Task: estimate the WC result for ordered AlTa₀.₅Nb₀.₅O₄ (Cm) (remark: doubtful: it includes the strain energy of another functional's geometry).
Answer: energy of mixing from AlTaO4 and AlNbO4 in the Cmc21 structure 1.874 meV/atom